Computed values

Task: estimate the r2SCAN result for NaFeP (space group #129) (at 4.5 GPa).
Answer: calculated bandgap energy 0.0 eV

Q: What does HSE06 give for Mg3InN3 (space group #194)?
A: The calculated bandgap energy is 0.8 eV.

When unstrained GeS (Pnma) is measured, the band gap is 1.6 eV.
Q: What does HSE06 give for orthorhombic GeS (+1.8% shear strain between [100] and [010])?
A: The calculated bandgap energy is 1.7 eV.

Task: estimate the B3LYP result for Cs4Ca4AsPSb2 (space group #5).
Answer: calculated bandgap energy 2.7 eV

Q: What does r2SCAN give for Ba2MgSeO6 (space group #225) (-2.4% biaxial strain in the (001) plane)?
A: The calculated bandgap energy is 1.5 eV.

Task: estimate the r2SCAN result for PdAu6Al (space group #139).
Answer: calculated bandgap energy 0.0 eV

Experiment gives unstrained ZnS (8H, P63mc) a band gap of 3.83 eV.
Task: estimate the r²SCAN+D4 result for 8H-ZnS (space group #186) (+2.4% biaxial strain in the (11-20) plane, other dimensions held).
Answer: calculated bandgap energy 2.3 eV

Q: What does r2SCAN give for CaIn2 (space group #194) (+3% biaxial strain in the (11-20) plane)?
A: The calculated bandgap energy is 0.0 eV.

Q: What does HSE06 give for Ag3AuO6 (space group #1)?
A: The calculated bandgap energy is 1.7 eV.

Task: estimate the LAK result for Ta2CoAl3 (space group #166).
Answer: calculated bandgap energy 0.0 eV

Q: What does r²SCAN+SOC give for Zr2Ti2Hg (space group #65)?
A: The calculated bandgap energy is 0.0 eV.

Q: What does M06 give for LiZnSeH (space group #166)?
A: The calculated bandgap energy is 4.2 eV.

Task: estimate the rev-vdW-DF2 result for In4Ga2N5As (space group #156).
Answer: calculated bandgap energy 0.0 eV

Q: What does PBEsol give for VCrMnGe (space group #216) (-1.2% uniaxial strain along [110]) (remark: doubtful)?
A: The calculated bandgap energy is 0.0 eV.

Task: estimate the HSE06+D3(BJ) result for VTiNbS6 (space group #146).
Answer: calculated bandgap energy 0.0 eV

Task: estimate the WC result for Sr2FeWO6 (space group #225) (no spin).
Answer: calculated bandgap energy 0.7 eV